Formula, Space group, Method, Result
BaTm2NiO5, "Immm, no. 71", r²SCAN+U, C11 308 GPa; C12 53.6 GPa; C13 124 GPa; C22 305 GPa; C23 76.0 GPa; C33 266 GPa
Ba4PN, "P2/m, no. 10", r²SCAN+rVV10, C46 0.1 GPa
C25H25BrO5, "P1, no. 1", r²SCAN+rVV10, C11 13.8 GPa; C12 6.9 GPa; C13 7.4 GPa; C22 28.3 GPa; C23 8.2 GPa; C33 14.2 GPa
Mn2B3, "Cmcm, no. 63", DFT-r2SCAN, C44 188 GPa; C55 151 GPa; C66 151 GPa
Ti2GaN, "R-3m, no. 166", DFT-r2SCAN, C11 326 GPa; C12 78.1 GPa; C13 101 GPa; C33 300 GPa; C44 101 GPa; C14 35.0 GPa
Ba2Cd2As3, "C2/m, no. 12", r²SCAN+rVV10, C11 92.2 GPa; C12 24.0 GPa; C13 26.4 GPa; C22 93.5 GPa; C23 34.8 GPa; C33 79.7 GPa
cementite-type Pd3Si, -, DFT-r2SCAN, C11 195 GPa; C12 148 GPa; C13 161 GPa; C22 262 GPa; C23 147 GPa; C33 220 GPa
Ti3Co2In, "P4/mmm, no. 123", DFT-r2SCAN, C11 237 GPa; C12 55.1 GPa; C13 98.0 GPa; C33 196 GPa; C44 80.5 GPa; C66 64.9 GPa
Y2FeSi2, "C2/m, no. 12", DFT-r2SCAN, C11 161 GPa; C12 59.4 GPa; C13 39.7 GPa; C22 187 GPa; C23 51.2 GPa; C33 192 GPa
Zr2Rh2Ga3, "C2/m, no. 12", DFT-r2SCAN, C44 96.6 GPa; C55 79.5 GPa; C66 54.5 GPa; C15 10.6 GPa; C25 -16.5 GPa; C35 18.3 GPa
Bi2OS2, "Cmc21, no. 36", DFT-r2SCAN, C11 111 GPa; C12 32.5 GPa; C13 26.8 GPa; C22 69.1 GPa; C23 42.3 GPa; C33 52.1 GPa
Y4Ti3O12, "P-1, no. 2", DFT-r2SCAN, C11 224 GPa; C12 112 GPa; C13 97.1 GPa; C22 239 GPa; C23 101 GPa; C33 200 GPa
C11H9NO2, P-1, r²SCAN+rVV10, C11 20.5 GPa; C12 12.6 GPa; C13 11.2 GPa; C22 15.5 GPa; C23 8.2 GPa; C33 31.0 GPa
ScMg2Sn3, "Cmmm, no. 65", DFT-r2SCAN, C11 71.9 GPa; C12 59.3 GPa; C13 44.3 GPa; C22 72.3 GPa; C23 39.6 GPa; C33 108 GPa
C6H4BF3O2, "P-1, no. 2", r²SCAN+rVV10, C24 -0.4 GPa; C25 -2.0 GPa; C26 -5.4 GPa; C34 0.3 GPa; C35 17.4 GPa; C36 -3.4 GPa
Mg2TiTaN4, "P2/m, no. 10", DFT-r2SCAN, C11 505 GPa; C12 108 GPa; C13 87.0 GPa; C22 504 GPa; C23 90.2 GPa; C33 443 GPa
Ba3CoMn2O9, "C2/m, no. 12", r²SCAN+U, C46 3.5 GPa
ScAl3, "I4/mmm, no. 139", DFT-r2SCAN, C11 175 GPa; C12 58.5 GPa; C13 45.5 GPa; C33 168 GPa; C44 70.1 GPa; C66 101 GPa
MgMnCl6, "C2, no. 5", r²SCAN+U+rVV10, C46 -0.6 GPa
SrCa2N2, "P-3m1, no. 164", DFT-r2SCAN, C11 131 GPa; C12 53.7 GPa; C13 51.4 GPa; C33 79.4 GPa; C44 50.6 GPa; C14 -28.7 GPa
LaCuGa3, I4mm, DFT-r2SCAN, C11 146 GPa; C12 41.9 GPa; C13 68.0 GPa; C33 133 GPa; C44 61.5 GPa; C66 53.6 GPa
Ca2Ni2Ga, Immm, DFT-r2SCAN, C44 25.5 GPa; C55 23.7 GPa; C66 47.3 GPa
Ca5BiP2, "I4/mcm, no. 140", r²SCAN+rVV10, C11 91.9 GPa; C12 26.0 GPa; C13 21.2 GPa; C33 77.7 GPa; C44 32.4 GPa; C66 42.6 GPa
Ti5FeNi4, P4/mmm, DFT-r2SCAN, C11 214 GPa; C12 102 GPa; C13 124 GPa; C33 224 GPa; C44 48.8 GPa; C66 60.1 GPa